First-principles data

KNaNiF4 [Fmm2], -2% biaxial strain in the (110) plane / PET-OMat-S+D3(BJ) (machine-learned potential) / volume 14 Å³ per atom